Computed values

Calculations on TiNiSi (P-62m) with r²SCAN with the RPA's correction yield a mean energy of a vacancy set including the random-phase approximation correction of 1.84 eV.
With r2SCAN meta-GGA, we obtain for Hf2ON2 (Ibca) a formation energy from the elements of -2.5 eV atom⁻¹.